First-principles data

1. Cu3PTe4 (P-43m): LDA V/N 25.0 Å3/atom
2. 9R-barium ruthenate (R-3m, no. 166), -1.6% [0001] uniaxial strain: r2SCAN lattice parameter along the a axis 5.777 Å, cell length c 21.21 Å, mass per unit volume 6.982 g/cm³, mean distance to the closest neighbouring atom 2.166 Å, minimum first-shell coordination distance d_min of Ru 1.965 Å, longest Ru bond length in the first coordination shell 2.000 Å [observed: unstrained BaRuO3 (9R, R-3m): a = 5.747, c = 21.602 Å]
3. Na2CdSnBr6 (R3): PBEsol V/N 30.2 Å3/atom
4. CuGaLaPt (R3m, no. 160): MACE-MPA-0 (machine-learned potential) V/N 20.7 Å3/atom
5. stannite Cu2HgGeS4 (I-42m), -0.75% uniaxial strain along [110]: HSE06 calculated bandgap 1.22 eV [observed: unstrained Cu2HgGeS4 (high-temperature orthorhombic, Pmn21): band gap 1.6 eV]
6. Cu2S3 (Fdd2), on the lattice of Ag2S3: AM05+U calculated bandgap 1.27 eV
7. Cd2SeTe (P3m1): HSE06 calculated smallest direct gap 1.053 eV
8. Cd6SSe2Te3 (P3m1): PBEsol softest optical mode frequency at q = 0 (negative if unstable) 18.62 cm-1, average lattice thermal conductivity at 300 K 3.067 W/m·K, phonon thermal conductivity perpendicular to the c-axis at 300 K 3.307 W/m·K, lattice thermal conductivity (κxx + κyy + κzz)/3 at 300 K with one isotope per element 3.102 W/m·K